Computed values

At the MACE-MPA-0 (machine-learned potential) level, Ti2Zr2GeSi in P4mm shows a bulk modulus of 117 GPa.
At the PBEsol+D3 level, GeF4 in I-43m (at 6 GPa) shows a frequency of the lowest Γ-point optical mode (negative values denote imaginary frequencies) of 145.2 cm^-1.
According to r2SCAN meta-GGA, SnNa2MgSSe3 in #8 has a ΔE_f of -1.1 eV per atom.
At the r2SCAN+rVV10 level, ReFeB2 in Amm2 shows an electronic density of states near the Fermi level (within about 0.2 eV) of 0.442 states/eV per atom, a ⟨v_F⟩ of 4.148 10⁵ m/s, a spin polarization near the Fermi level of -17.96 % and a largest atomic spin magnetic moment of 2.145 μ_B.
At the DFT (PBEsol) level, ScAlTa2O8 in Cmmm shows a n_∞ (orientational average) of 2.247.
According to DFT (PBEsol), MgAgCl3 in P-31m (+2.4% biaxial strain in the (11-20) plane) has a frequency of the lowest Γ-point optical mode (negative values denote imaginary frequencies) of 37.12 cm^-1, a one-third of the trace of the high-frequency dielectric tensor of 3.450 and a n_∞ (orientational average) of 1.857.
According to DFT (PBEsol), SnHf3O8 in #215 has a volume per atom of 11 A^3/atom.
According to DFT (PBEsol), ZnAgZr4 in #123 has a bulk modulus of 110 GPa.
According to PBEsol+DMFT, infinite-layer CuCaO2 (-1.6% biaxial strain in the (110) plane) has a long-time d-shell moment in the paramagnet (maximum over sites) of 0.224 μ_B, a largest instantaneous d-electron local moment of 0.790 μ_B and a mass enhancement m*/m of 2.012.
At the SCAN level, InSbO2 in #194 shows a volume per atom of 16 A^3/atom.
According to HSE06 hybrid DFT, B2 AlCo in Pm-3m (remark: doubtful) has a volume per atom of 11 A^3/atom.
According to DFT-LDA, ordered BeSe0.75S0.25 in #38 (remark: doubtful: it includes the strain energy of another functional's geometry) has a mixing enthalpy with respect to P42/mnm BeS and P42/mnm BeSe of 9.305 meV atom⁻¹.
At the r2SCAN meta-GGA level, BAl4As5 in #82 shows a reciprocal of the direction-averaged inverse hole effective mass of 0.252 mₑ.
According to HSE06 hybrid DFT, ordered Sc0.5Al0.5N in #115 (at 4 GPa) has a calculated energy band gap of 3.3 eV.
At the SevenNet-l3i5 (machine-learned potential) level, Mn3Nb2Si in #166 (remark: without LO-TO splitting) shows a highest-frequency Γ mode without LO–TO splitting of 451 cm^-1.
According to MACE-MPA-0 (machine-learned potential), SrNiAuAg in R3m has a frequency of the lowest Γ-point optical mode (negative values denote imaginary frequencies) of 59.34 cm^-1.